Relaxed structures from a DFT study of an O vacancy near the interface of amorphous SiO2 on monolayer MoS2

They can include metastable forms and reference structures, such as a clean host or a free molecule. Learned potentials proposed many of the starting structures, and made any amorphous part.

A periodic cell (H8Mo16O85S32Si41, charge +2), relaxed in r2SCAN+rVV10:
182
Lattice="12.6898 0 0 0 10.9897 0 0 0 22.2049" pbc="T T T"
S 2.205 2.685 1.282
S 5.388 2.678 1.281
S 8.564 2.682 1.294
S 11.727 2.685 1.292
S 0.62 5.432 1.293
S 3.794 5.425 1.282
S 6.977 5.427 1.305
S 10.154 5.429 1.311
S 2.208 8.174 1.296
S 5.387 8.179 1.288
S 8.56 8.171 1.294
S 11.716 8.17 1.309
S 0.615 10.925 1.294
S 3.793 10.925 1.278
S 6.971 10.927 1.286
S 10.145 10.923 1.294
Mo 0.626 1.769 2.844
Mo 3.796 1.769 2.832
Mo 6.972 1.766 2.845
Mo 2.209 4.512 2.843
Mo 5.381 4.507 2.839
Mo 3.799 7.259 2.839
Mo 6.974 7.265 2.849
Mo 2.211 10.013 2.842
Mo 5.381 10.016 2.839
Mo 8.554 10.008 2.844
Mo 10.145 1.765 2.853
Mo 8.566 4.507 2.857
Mo 11.733 4.514 2.854
Mo 0.623 7.26 2.854
Mo 10.14 7.257 2.865
Mo 11.725 10.007 2.856
S 2.214 2.681 4.399
S 5.38 2.679 4.397
S 8.558 2.675 4.412
S 11.736 2.686 4.4
S 0.629 5.428 4.412
S 3.798 5.426 4.395
S 6.966 5.425 4.401
S 10.145 5.422 4.419
S 2.216 8.181 4.4
S 5.38 8.179 4.393
S 8.55 8.182 4.413
S 11.729 8.176 4.418
S 0.627 10.929 4.406
S 3.79 10.936 4.389
S 6.966 10.925 4.401
S 10.133 10.92 4.405
H 5.104 9.198 6.622
O 11.198 1.276 7.08
H 11.707 6.577 7.092
O 4.921 9.978 7.155
H 10.794 0.471 7.422
O 10.992 3.861 7.683
O 10.993 6.55 7.737
H 10.318 8.431 7.878
Si 11.715 2.456 8.046
O 0.661 2.632 7.959
O 9.811 9.246 8.018
O 7.313 9.94 8.333
Si 5.725 10.176 8.536
Si 10.84 5.182 8.616
O 3.144 2.085 8.963
Si 8.527 9.108 8.995
O 5.394 0.675 9.063
O 8.135 7.563 9.248
Si 1.58 2.275 9.257
O 9.371 5.241 9.287
O 11.383 2.114 9.623
O 5.489 3.208 9.568
O 6.679 5.43 9.551
Si 4.581 1.894 9.703
O 12.006 5.079 9.736
O 5.244 9.127 9.673
O 0.964 0.876 9.874
Si 8.111 6.088 9.861
O 4.147 5.334 10.292
O 1.666 6.051 10.349
O 1.34 3.442 10.383
Si 5.571 4.597 10.371
Si 12.175 1.04 10.539
O 8.825 9.734 10.465
Si 0.613 4.861 10.654
O 11.277 10.689 10.671
O 3.504 7.779 11.032
Si 3.091 6.242 11.074
Si 4.468 9.045 11.067
O 4.369 1.756 11.316
Si 9.793 10.66 11.324
O 9.223 1.204 11.376
O 3.511 10.324 11.354
O 8.16 6.003 11.49
O 5.863 4.436 11.98
O 10.617 6.07 11.965
O 12.477 1.562 12.062
O 0.226 5.044 12.247
Si 3.759 0.631 12.293
O 5.571 8.957 12.273
O 9.328 3.686 12.369
Si 9.261 5.317 12.422
O 7.1 2.255 12.547
Si 8.722 2.191 12.553
O 12.646 7.714 12.568
O 0.85 10.171 12.595
O 2.965 5.823 12.653
Si 11.985 6.255 12.785
O 2.385 1.225 12.934
O 9.832 10.127 12.878
Si 0.839 0.764 12.982
Si 6.173 3.417 13.18
Si 0.79 8.793 13.417
O 4.788 0.158 13.465
Si 5.825 9.9 13.564
O 2.263 8.18 13.715
O 7.342 10.435 13.673
O 9.12 1.416 13.959
O 4.849 2.878 13.956
O 9.044 5.724 13.978
Si 2.793 6.67 14.007
Si 8.875 10.787 14.018
O 7.062 4.066 14.417
O 11.589 6.274 14.371
O 0.254 0.889 14.508
O 4.244 6.735 14.734
O 5.583 9.039 14.91
O 0.135 9.222 14.883
Si 10.123 6.246 15.033
O 1.724 6.011 15.061
Si 4.345 2.954 15.491
O 9.262 10.222 15.498
Si 0.425 10.659 15.546
O 3.072 3.905 15.574
O 9.466 7.595 15.656
Si 4.838 7.863 15.71
Si 7.033 3.878 16.016
O 3.946 1.489 16.053
Si 2.009 4.918 16.205
O 1.885 10.745 16.186
O 10.336 5.201 16.28
O 5.5 3.617 16.439
O 7.874 2.561 16.537
Si 9.098 8.945 16.462
O 0.733 3.98 16.638
O 3.632 8.522 16.573
O 12.002 10.965 16.744
O 7.762 5.107 16.848
O 5.882 7.193 16.774
Si 2.878 0.749 16.999
O 7.671 8.979 17.239
Si 9.269 5.05 17.45
Si 11.307 1.144 17.496
O 2.524 5.578 17.609
O 10.246 8.97 17.645
O 9.766 1.153 17.693
O 1.966 1.852 17.759
Si 0.901 3.034 17.944
Si 8.606 2.312 17.951
Si 6.486 8.109 17.971
Si 3.674 9.156 18.061
O 3.609 10.778 18.061
O 12.117 2.304 18.152
O 9.411 3.697 18.317
O 9.631 6.375 18.459
O 5.186 8.835 18.641
O 12.279 7.745 18.738
Si 10.699 7.903 18.739
O 2.335 8.597 18.805
O 7.746 1.699 19.142
O 1.268 3.926 19.222
Si 2.266 5.233 19.192
O 7.243 7.342 19.2
H 6.975 2.124 19.525
Si 1.052 7.939 19.561
Si 8.642 6.888 19.823
O 3.688 4.944 19.883
O 1.478 6.434 19.939
O 9.8 8.024 20.097
O 0.55 8.9 20.742
H 3.758 5.022 20.843
O 8.542 5.636 20.776
H 1.155 9.196 21.433
H 7.917 5.549 21.522

A periodic cell (H8Mo16O85S32Si41, charge +2), relaxed in r2SCAN+rVV10:
182
Lattice="12.6898 0 0 0 10.9897 0 0 0 22.2049" pbc="T T T"
S 10.567 0.004 1.546
S 12.158 2.757 1.548
S 10.564 5.504 1.55
S 1.057 0.013 1.564
S 4.219 0.017 1.567
S 7.383 0.013 1.561
S 2.638 2.767 1.561
S 5.807 2.763 1.565
S 8.977 2.753 1.554
S 1.058 5.513 1.556
S 4.224 5.512 1.57
S 7.388 5.5 1.564
S 12.151 8.249 1.561
S 2.649 8.257 1.588
S 5.803 8.259 1.563
S 8.977 8.256 1.553
Mo 1.05 1.848 3.109
Mo 7.395 1.844 3.112
Mo 10.568 1.837 3.099
Mo 4.22 1.851 3.113
Mo 2.635 4.595 3.115
Mo 5.805 4.59 3.119
Mo 8.982 4.585 3.105
Mo 12.153 4.594 3.096
Mo 1.044 7.34 3.111
Mo 4.23 7.34 3.126
Mo 7.397 7.339 3.101
Mo 10.559 7.335 3.1
Mo 2.637 10.095 3.127
Mo 5.802 10.09 3.119
Mo 8.974 10.082 3.1
Mo 12.154 10.083 3.102
S 10.561 0.002 4.63
S 12.15 2.767 4.633
S 10.566 5.504 4.647
S 8.977 8.249 4.646
S 1.041 0.02 4.665
S 4.223 0.028 4.666
S 7.398 0.012 4.661
S 2.633 2.763 4.666
S 5.811 2.759 4.667
S 8.991 2.754 4.656
S 1.042 5.506 4.66
S 4.223 5.504 4.674
S 7.401 5.506 4.658
S 2.634 8.257 4.669
S 5.822 8.256 4.663
S 12.145 8.252 4.658
O 11.076 1.452 7.07
O 4.458 9.46 7.319
H 10.683 0.677 7.489
H 4.246 8.531 7.451
O 10.923 4.036 7.644
O 9.519 9.073 7.613
H 10.094 8.289 7.668
O 0.577 2.783 7.898
O 11.054 6.718 7.883
O 7.048 9.819 7.905
Si 11.635 2.635 8.037
H 11.96 7.029 7.981
Si 5.521 10.067 8.404
O 5.178 0.646 8.562
Si 10.769 5.298 8.671
Si 8.274 9.055 8.659
O 3.028 2.144 8.835
O 7.877 7.545 9.074
Si 1.478 2.334 9.198
O 9.243 5.323 9.18
O 5.458 3.087 9.437
Si 4.495 1.801 9.466
O 6.53 5.375 9.491
O 11.308 2.263 9.59
O 0.822 0.91 9.694
O 11.925 5.116 9.776
Si 7.94 6.104 9.783
O 5.414 9.291 9.805
O 8.631 9.839 10.015
Si 5.468 4.456 10.3
O 3.968 5.047 10.262
O 11.082 10.751 10.32
Si 12.046 1.058 10.409
O 1.231 3.437 10.373
O 1.582 6.031 10.427
O 3.66 7.573 10.636
Si 0.516 4.849 10.727
O 4.364 1.44 11.032
Si 3.075 6.14 11.039
Si 4.447 8.898 11.03
Si 9.584 10.695 10.968
O 9.003 1.226 11.062
O 3.354 10.064 11.272
O 8.058 6.075 11.394
O 5.801 4.334 11.888
O 12.341 1.432 11.954
O 10.498 5.954 11.984
Si 3.656 0.446 12.088
O 9.059 3.646 12.12
Si 8.52 2.129 12.324
O 0.119 4.975 12.304
Si 9.08 5.262 12.344
O 5.389 8.715 12.334
O 6.899 2.114 12.405
O 0.673 10.05 12.484
O 9.615 10.064 12.464
O 2.281 1.135 12.567
O 3.053 5.932 12.65
O 12.451 7.599 12.743
Si 0.765 0.647 12.835
Si 11.815 6.123 12.907
Si 5.996 3.269 13.09
O 4.659 0.041 13.298
Si 0.625 8.757 13.454
Si 5.696 9.795 13.515
O 7.206 10.333 13.474
O 9.009 1.314 13.658
O 4.594 2.756 13.731
O 2.133 8.185 13.693
Si 8.764 10.687 13.716
O 8.807 5.533 13.902
Si 2.685 6.693 14.036
O 0.414 0.884 14.384
O 6.831 3.854 14.364
O 11.334 5.993 14.45
O 1.497 5.947 14.881
O 4.04 6.796 14.933
O 5.466 9.062 14.924
O 0.005 9.292 14.87
Si 9.825 6.022 15.053
O 9.264 10.069 15.105
Si 4.008 2.819 15.25
O 2.778 3.833 15.277
O 9.207 7.452 15.484
Si 0.18 10.764 15.536
O 3.477 1.377 15.751
Si 4.732 7.947 15.83
Si 6.729 3.646 15.97
Si 1.69 4.77 15.991
Si 9.152 8.893 16.195
O 5.159 3.365 16.269
O 9.865 5.018 16.316
O 11.585 0.269 16.358
O 7.595 2.352 16.468
O 0.415 3.846 16.46
O 1.465 10.778 16.514
O 3.582 8.702 16.694
O 7.314 4.905 16.832
O 5.845 7.396 16.897
Si 2.581 0.858 16.992
O 10.471 8.899 17.133
O 7.794 9.137 17.07
O 2.26 5.444 17.363
Si 8.801 4.948 17.529
Si 11.08 0.698 17.834
O 9.516 1.071 17.767
O 1.874 2.093 17.762
Si 8.319 2.143 17.913
Si 0.519 2.991 17.867
Si 6.596 8.423 17.927
O 3.531 0.068 18.03
Si 3.778 9.462 18.111
O 11.96 2.019 18.249
O 8.951 3.575 18.382
O 9.12 6.214 18.475
O 5.366 9.336 18.519
Si 11.033 9.343 18.587
H 6.635 0.988 18.843
O 12.578 8.879 18.788
Si 1.824 5.328 18.93
O 0.757 4.09 19.044
O 7.269 1.679 19.056
O 2.662 8.836 19.113
O 7.341 7.862 19.255
O 1.131 6.689 19.445
H 3.78 4.469 19.557
Si 8.861 7.371 19.58
Si 1.195 8.296 19.57
O 9.985 8.567 19.603
O 3.125 5.096 19.874
O 8.925 6.733 21.078
O 1.009 8.777 21.12
H 8.495 5.877 21.157
H 1.847 8.941 21.562

A periodic cell (H8Mo16O85S32Si41, charge +1, net moment 1 μB), relaxed in r2SCAN+rVV10:
182
Lattice="12.6898 0 0 0 10.9897 0 0 0 22.2049" pbc="T T T"
S 2.384 2.718 1.571
S 5.557 2.71 1.569
S 8.73 2.707 1.563
S 11.904 2.713 1.561
S 0.803 5.468 1.572
S 3.967 5.457 1.574
S 7.138 5.452 1.574
S 10.319 5.46 1.566
S 2.394 8.21 1.612
S 5.556 8.209 1.573
S 8.733 8.212 1.568
S 11.896 8.205 1.583
S 10.316 10.949 1.565
S 0.798 10.955 1.577
S 3.966 10.957 1.575
S 7.137 10.955 1.568
Mo 0.8 1.8 3.124
Mo 3.972 1.8 3.125
Mo 7.145 1.796 3.124
Mo 10.316 1.795 3.119
Mo 2.383 4.545 3.134
Mo 5.554 4.538 3.127
Mo 8.735 4.537 3.119
Mo 11.902 4.549 3.116
Mo 0.794 7.29 3.14
Mo 3.979 7.284 3.136
Mo 7.15 7.29 3.119
Mo 10.311 7.289 3.129
Mo 5.554 10.043 3.13
Mo 8.724 10.036 3.122
Mo 11.9 10.039 3.132
Mo 2.385 10.052 3.143
S 2.384 2.711 4.687
S 5.559 2.71 4.686
S 8.735 2.708 4.682
S 11.903 2.725 4.658
S 0.79 5.456 4.692
S 3.973 5.453 4.691
S 7.149 5.455 4.677
S 10.311 5.453 4.676
S 2.388 8.21 4.694
S 5.571 8.201 4.674
S 8.723 8.205 4.683
S 11.893 8.207 4.693
S 0.791 10.965 4.694
S 3.972 10.969 4.689
S 7.142 10.958 4.684
S 10.302 10.95 4.668
H 4.857 8.608 7.034
O 11.11 1.362 7.154
H 11.863 6.729 7.251
O 4.636 9.448 7.446
H 10.821 0.525 7.535
O 10.996 3.967 7.672
H 10.27 8.345 7.698
O 9.74 9.159 7.749
O 11.057 6.652 7.773
O 0.641 2.724 7.903
O 7.235 9.868 8.013
Si 11.701 2.563 8.051
Si 5.697 10.094 8.478
O 5.288 0.658 8.62
Si 10.864 5.272 8.63
Si 8.463 9.092 8.738
O 3.121 2.167 8.808
O 8.051 7.574 9.117
Si 1.575 2.351 9.187
O 9.371 5.316 9.239
Si 4.579 1.834 9.45
O 5.543 3.119 9.393
O 6.658 5.412 9.447
O 11.423 2.261 9.64
O 0.966 0.943 9.786
O 12.024 5.156 9.751
Si 8.07 6.119 9.784
O 5.623 9.405 9.943
O 8.791 9.829 10.139
Si 5.569 4.502 10.216
O 4.082 5.122 10.182
O 1.355 3.494 10.338
O 1.682 6.091 10.407
O 11.259 10.751 10.428
Si 12.181 1.093 10.471
O 3.773 7.654 10.563
Si 0.621 4.897 10.682
O 4.406 1.526 11.034
Si 3.193 6.217 10.951
Si 4.555 8.953 11.047
O 9.201 1.238 11.143
Si 9.76 10.697 11.052
O 3.454 10.117 11.288
O 8.135 6.069 11.408
O 5.898 4.352 11.807
O 12.456 1.511 12.018
O 10.584 5.967 12.012
Si 3.756 0.501 12.094
O 9.162 3.666 12.23
O 7.009 2.104 12.31
O 0.229 5.006 12.274
Si 8.632 2.139 12.359
Si 9.16 5.294 12.375
O 5.398 8.697 12.42
O 0.711 10.103 12.499
O 3.22 6.025 12.573
O 9.777 10.09 12.569
O 2.385 1.14 12.664
O 12.553 7.609 12.746
Si 0.853 0.688 12.887
Si 11.921 6.129 12.902
Si 6.085 3.257 12.967
O 4.803 0.097 13.276
Si 0.724 8.783 13.422
Si 5.774 9.815 13.538
O 7.316 10.274 13.481
O 4.677 2.75 13.594
O 2.273 8.297 13.59
O 9.036 1.323 13.731
Si 8.847 10.689 13.763
O 8.877 5.646 13.928
Si 2.852 6.818 13.926
O 6.916 3.818 14.259
O 0.471 0.869 14.447
O 11.438 5.992 14.459
O 1.66 6.11 14.796
O 4.178 6.898 14.865
O 0.119 9.243 14.879
O 5.54 9.175 14.999
Si 4.057 2.843 15.089
O 2.875 3.912 15.051
Si 9.936 6.029 15.077
O 9.327 10.088 15.186
O 3.5 1.42 15.605
O 9.416 7.469 15.634
Si 0.321 10.698 15.568
Si 1.907 4.907 15.848
Si 4.814 8.006 15.845
Si 6.754 3.587 15.852
O 5.18 3.37 16.138
O 0.59 4.076 16.306
O 9.933 4.971 16.306
Si 9.181 8.921 16.271
O 7.542 2.252 16.373
O 11.795 0.135 16.525
O 1.666 10.69 16.454
O 7.352 4.837 16.702
O 3.649 8.702 16.739
Si 11.005 1.527 16.824
Si 2.676 0.888 16.885
O 5.907 7.41 16.907
O 7.834 9.123 17.139
O 2.574 5.479 17.224
O 10.449 9.037 17.328
Si 8.798 4.806 17.452
O 9.634 1.042 17.573
O 1.865 2.102 17.572
Si 0.642 3.17 17.67
Si 8.317 1.968 17.781
O 3.693 0.169 17.922
O 11.923 2.415 17.861
Si 6.622 8.413 17.979
Si 3.852 9.554 18.104
O 8.89 3.422 18.275
O 9.045 6.037 18.454
O 5.413 9.344 18.562
Si 11.066 8.609 18.683
H 6.439 1.227 18.783
Si 2.113 5.362 18.781
O 12.604 8.804 18.848
O 7.395 1.221 18.866
O 0.992 4.179 18.893
O 2.683 9.054 19.122
O 1.388 6.737 19.242
O 7.341 7.779 19.291
Si 1.343 8.297 19.602
O 3.441 5.081 19.653
Si 8.707 7.014 19.68
O 10.077 8.001 19.741
H 3.366 4.905 20.595
O 8.679 6.327 21.112
O 0.982 8.638 21.118
H 7.877 6.061 21.578
H 1.63 8.531 21.833

A periodic cell (H8Mo16O85S32Si41, charge +1, net moment 1 μB), relaxed in r2SCAN+rVV10:
182
Lattice="12.6898 0 0 0 10.9897 0 0 0 22.2049" pbc="T T T"
S 2.447 2.694 1.578
S 5.618 2.687 1.58
S 8.79 2.683 1.57
S 11.966 2.688 1.566
S 0.867 5.443 1.578
S 4.03 5.433 1.587
S 7.195 5.428 1.587
S 10.379 5.436 1.57
S 2.461 8.183 1.619
S 5.617 8.183 1.585
S 8.792 8.186 1.575
S 11.959 8.18 1.588
S 0.861 10.927 1.581
S 4.029 10.932 1.583
S 7.198 10.93 1.577
S 10.378 10.924 1.57
Mo 0.862 1.774 3.129
Mo 4.033 1.775 3.134
Mo 7.207 1.772 3.133
Mo 10.378 1.77 3.124
Mo 2.445 4.52 3.142
Mo 5.614 4.513 3.141
Mo 8.796 4.512 3.127
Mo 11.965 4.524 3.121
Mo 0.857 7.265 3.145
Mo 4.041 7.258 3.149
Mo 7.211 7.266 3.131
Mo 10.373 7.264 3.134
Mo 2.447 10.025 3.148
Mo 5.616 10.019 3.139
Mo 8.786 10.011 3.128
Mo 11.962 10.014 3.136
S 2.444 2.685 4.694
S 5.621 2.683 4.697
S 8.799 2.683 4.689
S 11.965 2.7 4.663
S 0.85 5.432 4.698
S 4.033 5.427 4.704
S 7.212 5.43 4.688
S 10.375 5.429 4.68
S 2.447 8.185 4.702
S 5.633 8.178 4.687
S 8.788 8.181 4.69
S 11.956 8.182 4.697
S 0.853 10.939 4.699
S 4.033 10.944 4.697
S 7.206 10.933 4.692
S 10.366 10.925 4.672
H 4.894 8.592 7.043
O 11.085 1.373 7.161
H 11.827 6.728 7.225
H 10.809 0.529 7.535
O 4.648 9.42 7.466
O 10.984 3.974 7.681
H 10.267 8.352 7.721
O 11.039 6.659 7.776
O 9.741 9.17 7.782
O 0.625 2.726 7.913
O 7.237 9.881 8.037
Si 11.685 2.568 8.059
Si 5.695 10.097 8.491
O 5.267 0.659 8.607
Si 10.852 5.281 8.636
O 3.105 2.174 8.815
Si 8.46 9.101 8.764
O 8.041 7.583 9.137
Si 1.56 2.36 9.197
O 9.361 5.323 9.249
Si 4.566 1.834 9.445
O 5.53 3.121 9.387
O 6.648 5.416 9.447
O 11.406 2.263 9.648
O 0.954 0.953 9.802
O 12.012 5.17 9.758
Si 8.058 6.122 9.793
O 5.622 9.434 9.969
Si 5.556 4.504 10.209
O 4.069 5.125 10.174
O 8.785 9.833 10.169
O 1.341 3.507 10.345
O 1.673 6.105 10.412
Si 12.168 1.102 10.484
O 3.777 7.661 10.546
O 11.255 10.753 10.457
Si 0.609 4.912 10.688
Si 3.188 6.229 10.942
O 4.403 1.517 11.028
Si 4.545 8.959 11.054
Si 9.757 10.7 11.081
O 9.209 1.245 11.171
O 3.434 10.114 11.297
O 8.117 6.063 11.417
O 5.88 4.351 11.8
O 12.445 1.53 12.03
O 10.568 5.978 12.023
Si 3.744 0.503 12.092
O 7.008 2.109 12.308
O 9.159 3.674 12.264
O 0.217 5.026 12.28
Si 8.63 2.145 12.38
Si 9.145 5.303 12.39
O 5.373 8.692 12.436
O 0.696 10.121 12.507
O 3.226 6.049 12.566
O 9.763 10.095 12.601
O 2.378 1.153 12.66
O 12.529 7.627 12.757
Si 0.846 0.706 12.892
Si 11.904 6.143 12.912
Si 6.076 3.257 12.958
O 4.784 0.096 13.279
Si 0.705 8.8 13.428
O 7.293 10.268 13.497
O 4.675 2.726 13.578
O 2.253 8.311 13.593
Si 5.75 9.813 13.551
O 9.01 1.325 13.757
Si 8.821 10.691 13.787
O 8.857 5.674 13.939
Si 2.836 6.832 13.918
O 6.892 3.831 14.255
O 0.475 0.889 14.454
O 11.42 6.003 14.47
O 1.639 6.102 14.761
O 4.145 6.913 14.882
O 0.105 9.263 14.886
O 2.826 3.875 14.96
O 5.503 9.187 15.019
Si 4.029 2.833 15.058
Si 9.919 6.046 15.09
O 9.285 10.096 15.217
O 3.478 1.417 15.604
Si 0.295 10.72 15.572
O 9.409 7.484 15.663
Si 6.713 3.606 15.847
Si 1.884 4.873 15.781
Si 4.773 8.02 15.866
O 5.132 3.397 16.114
O 0.557 4.066 16.255
O 9.899 4.979 16.313
Si 9.157 8.93 16.305
O 7.491 2.27 16.38
O 11.745 0.159 16.497
O 1.621 10.717 16.488
O 7.311 4.855 16.7
Si 10.966 1.554 16.809
O 3.608 8.714 16.766
Si 2.649 0.909 16.89
O 5.863 7.422 16.931
O 2.598 5.39 17.155
O 7.807 9.117 17.177
O 10.423 9.067 17.365
Si 8.757 4.83 17.453
O 9.597 1.077 17.569
O 1.855 2.14 17.572
Si 0.614 3.193 17.639
Si 8.276 1.997 17.786
O 11.902 2.428 17.843
O 3.671 0.196 17.928
Si 6.58 8.418 18.006
Si 3.81 9.58 18.124
O 8.845 3.45 18.283
O 8.999 6.072 18.445
O 5.376 9.368 18.578
H 6.435 1.055 18.682
Si 1.999 5.471 18.668
O 0.952 4.232 18.843
O 1.209 6.88 18.802
Si 11.006 8.688 18.75
O 7.344 1.284 18.886
O 12.515 8.992 19.007
O 2.626 9.117 19.145
O 7.279 7.777 19.325
Si 1.283 8.309 19.537
Si 8.657 7.02 19.694
O 3.153 5.503 19.794
O 10.006 8.035 19.77
H 3.518 4.691 20.15
O 8.65 6.289 21.102
O 1.044 8.277 21.111
H 7.867 6.061 21.617
H 1.763 8.195 21.757

A periodic cell (H8Mo16O85S32Si41, charge +1, net moment 1 μB), relaxed in r2SCAN+rVV10:
182
Lattice="12.6898 0 0 0 10.9897 0 0 0 22.2049" pbc="T T T"
S 0.579 -0.001 1.373
S 3.754 0 1.362
S 6.929 0.001 1.365
S 5.346 2.746 1.365
S 8.523 2.745 1.371
S 11.69 2.749 1.371
S 2.168 2.753 1.366
S 0.586 5.497 1.376
S 3.754 5.491 1.371
S 6.933 5.488 1.381
S 10.115 5.492 1.387
S 2.173 8.237 1.386
S 5.345 8.239 1.372
S 8.522 8.234 1.37
S 11.68 8.235 1.387
S 10.106 10.987 1.37
Mo 0.588 1.832 2.925
Mo 3.757 1.833 2.916
Mo 6.933 1.831 2.924
Mo 10.106 1.828 2.93
Mo 2.173 4.578 2.931
Mo 5.34 4.573 2.925
Mo 8.525 4.571 2.933
Mo 11.694 4.578 2.933
Mo 0.583 7.324 2.937
Mo 3.761 7.319 2.929
Mo 6.937 7.326 2.927
Mo 10.102 7.321 2.942
Mo 2.171 10.079 2.926
Mo 5.341 10.078 2.921
Mo 8.515 10.07 2.92
Mo 11.687 10.072 2.934
S 0.587 0.003 4.488
S 3.752 0.011 4.472
S 6.929 -0.001 4.48
S 2.175 2.743 4.483
S 5.342 2.742 4.481
S 8.52 2.739 4.489
S 11.696 2.749 4.476
S 0.587 5.492 4.496
S 3.76 5.489 4.488
S 6.931 5.489 4.481
S 10.104 5.486 4.495
S 2.175 8.246 4.486
S 5.347 8.241 4.473
S 8.512 8.245 4.49
S 11.687 8.241 4.498
S 10.092 10.983 4.48
H 5.061 9.227 6.65
O 11.23 1.253 7.091
H 11.776 6.567 7.108
O 4.895 10.006 7.192
H 10.813 0.457 7.441
O 11.007 3.844 7.671
O 11.04 6.538 7.728
H 10.331 8.438 7.84
Si 11.736 2.446 8.05
O 0.681 2.631 7.958
O 9.812 9.247 7.971
O 7.318 9.937 8.302
Si 10.868 5.168 8.604
Si 5.738 10.193 8.552
O 3.158 2.064 8.956
Si 8.535 9.102 8.959
O 5.433 0.693 9.087
O 8.15 7.554 9.202
Si 1.595 2.261 9.258
O 9.396 5.241 9.261
O 6.714 5.414 9.529
O 11.401 2.11 9.622
O 5.478 3.228 9.562
Si 4.591 1.903 9.713
O 12.028 5.048 9.723
O 5.281 9.143 9.695
Si 8.137 6.086 9.839
O 0.971 0.861 9.859
O 4.19 5.399 10.245
O 1.682 6.03 10.295
O 1.362 3.426 10.386
Si 5.587 4.618 10.361
O 8.839 9.716 10.428
Si 12.188 1.027 10.541
Si 0.635 4.849 10.647
O 11.28 10.68 10.65
Si 3.099 6.272 11.022
O 3.449 7.824 10.955
Si 4.447 9.061 11.059
O 9.212 1.192 11.317
O 4.366 1.78 11.322
O 3.515 10.359 11.324
Si 9.791 10.653 11.298
O 8.191 6.015 11.465
O 10.643 6.055 11.934
O 5.864 4.462 11.97
O 12.485 1.552 12.053
O 0.255 5.062 12.232
Si 3.749 0.649 12.294
O 9.33 3.673 12.295
O 5.512 8.923 12.289
Si 9.287 5.3 12.392
Si 8.71 2.183 12.494
O 7.088 2.267 12.468
O 12.66 7.729 12.538
O 2.999 5.847 12.594
O 0.872 10.172 12.579
Si 12.003 6.272 12.767
O 9.812 10.122 12.847
O 2.377 1.24 12.928
Si 0.833 0.756 13.003
Si 6.184 3.42 13.157
Si 0.788 8.805 13.423
O 4.777 0.153 13.454
Si 5.802 9.887 13.562
O 7.321 10.417 13.625
O 2.259 8.167 13.706
O 9.085 1.41 13.896
O 4.863 2.879 13.931
O 9.076 5.676 13.951
Si 2.792 6.654 13.969
Si 8.852 10.785 13.988
O 11.589 6.312 14.343
O 7.096 4.029 14.39
O 0.234 0.878 14.503
O 4.238 6.722 14.706
O 5.568 9.036 14.915
O 0.122 9.23 14.866
O 1.715 5.933 14.962
Si 10.125 6.259 15.01
Si 4.388 2.926 15.482
O 9.213 10.219 15.464
O 3.151 3.917 15.602
O 9.409 7.603 15.573
Si 0.365 10.671 15.589
Si 4.824 7.841 15.695
O 3.963 1.457 16.002
Si 7.12 3.803 15.993
Si 1.987 4.871 16.147
O 1.887 10.739 16.128
O 10.378 5.261 16.275
O 5.586 3.52 16.424
Si 9.083 8.938 16.421
O 8.024 2.525 16.46
O 0.737 3.91 16.554
O 3.615 8.48 16.565
O 5.878 7.168 16.748
O 7.81 5.063 16.819
O 12.006 10.918 16.777
Si 2.869 0.736 16.946
O 7.665 8.968 17.23
Si 9.316 5.02 17.436
O 2.44 5.62 17.526
O 10.245 8.912 17.58
O 2.014 1.861 17.72
O 9.818 1.071 17.756
Si 8.746 2.266 17.901
Si 0.839 2.961 17.882
Si 6.482 8.084 17.944
Si 11.398 0.774 18.022
Si 3.666 9.148 18.037
O 3.623 10.767 18.007
O 12.126 2.226 18.142
O 9.498 3.681 18.29
O 9.642 6.354 18.464
O 5.187 8.824 18.613
Si 10.703 7.907 18.722
O 12.283 7.757 18.764
O 2.334 8.612 18.808
H 7.221 1.165 19.148
O 7.684 2.002 19.086
O 1.252 3.908 19.13
Si 2.236 5.205 19.101
O 7.234 7.308 19.172
H 4.211 4.235 19.556
Si 1.069 7.917 19.564
O 3.65 4.96 19.838
Si 8.645 6.882 19.794
O 1.515 6.41 19.9
O 9.777 8.047 20.061
O 8.556 5.695 20.829
O 0.606 8.81 20.814
H 7.85 5.579 21.487
H 1.243 9.023 21.506
